compound & symmetry & case & functional & remark & result \\
\hline
Eu3Ti2O5 & Immm & (001) surface & r2SCAN & on (001), with the saddle 1.52 eV below the gas & barrier to splitting gaseous CO2 in r2SCAN 0.00 eV \\
Ag2Zn2Al & C2/c & (20-1) surface & r2SCAN & on (20−1), nearest to Al & barrier to splitting gaseous CO2 in r2SCAN 0.469 eV \\
ZnAl2 & P-3m1 & (0001) surface & r2SCAN & on the Al side of (0001), nearest to Al & barrier to splitting gaseous CO2 in r2SCAN 0.402 eV \\
TiTaN & P4/nmm & (001) surface & r2SCAN & on (001), next to Ti & barrier to splitting gaseous CO2 in r2SCAN 0.176 eV; barrier to splitting adsorbed CO2 in r2SCAN 0.63 eV; transition-state energy for splitting CO2 in r2SCAN 0.18 eV; energy of CO2's fragments side by side in r2SCAN -0.37 eV \\
Cu13Si2 & P-1 & (031) surface & r2SCAN & on (031), C next to Cu, O to Cu and Si & barrier to splitting gaseous CO2 in r2SCAN 0.786 eV; energy of CO2's fragments side by side in r2SCAN -0.13 eV \\
PtSe & P42/mmc & (101) surface & r2SCAN & on (101), C next to Pt, O to Se & barrier to splitting gaseous CO2 in r2SCAN 1.643 eV; barrier to splitting adsorbed CO2 in r2SCAN 1.92 eV; transition-state energy for splitting CO2 in r2SCAN 1.64 eV; energy of CO2's fragments side by side in r2SCAN 1.23 eV \\
γ-Ni & - & (111) surface & r2SCAN & on (111) & barrier to splitting gaseous CO2 in r2SCAN 0.407 eV; transition-state energy for splitting CO2 in r2SCAN 0.41 eV; energy of CO2's fragments side by side in r2SCAN -0.79 eV \\
MnFe2Ga3 & Cmmm & (131) surface & r2SCAN & on (131), C next to Fe, O to Fe and Ga & barrier to splitting gaseous CO2 in r2SCAN 0.509 eV \\